First-principles data

| Formula | System | Theory | Result |
|---|---|---|---|
| adsorbed CH₃C(CH₂)C(CH₃)CH₃ on Al-terminated RuAl(100) | - | rev-vdW-DF2 | smallest bond length between C of the adsorbate and Al of the surface 2.17 Å; longest C-C bond length in the adsorbate 1.52 Å |
| CH₃ adsorbed on the clean α-Al₂O₃(0001) surface | molecular adsorption, coverage 0.73 nm⁻² | r2SCAN+rVV10 | shortest C_ads–Al_surf bond distance 2.27 Å; maximum adsorption-induced C–H bond length change 0.005 Å |
| CH₃CHCH on Al-terminated θ-CuAl₂(001) | - | rev-vdW-DF2 | smallest bond length between C of the adsorbate and Al of the surface 2.00 Å; d_max(C-H) within the adsorbate 1.11 Å; longest C-C bond length in the adsorbate 1.54 Å |
| Al/Sc-terminated Al₃Sc(111) with adsorbed CH₃C(C)CH | - | rev-vdW-DF2 | smallest bond length between C of the adsorbate and Al of the surface 2.05 Å; smallest bond length between C of the adsorbate and Sc of the surface 2.14 Å; longest C-C bond length in the adsorbate 1.50 Å; d_max(C-H) within the adsorbate 1.12 Å |
| adsorbed CH₂NH on Al-terminated Al₃Ti(110) | - | rev-vdW-DF2 | smallest bond length between C of the adsorbate and Al of the surface 1.99 Å; smallest bond length between N of the adsorbate and Al of the surface 1.88 Å; smallest bond length between N of the adsorbate and Ti of the surface 2.29 Å; d_max(C-H) within the adsorbate 1.11 Å; intra-adsorbate C–N bond length 1.49 Å; intra-adsorbate N–H bond length 1.03 Å |
| cyclo-CCHCHCHCH adsorbed on the Al/Ni-terminated NiAl(110) surface | - | rev-vdW-DF2 | smallest bond length between C of the adsorbate and Al of the surface 1.99 Å; smallest bond length between C of the adsorbate and Ni of the surface 2.09 Å; longest C-C bond length in the adsorbate 1.46 Å; intra-adsorbate C–H bond length 1.09 Å |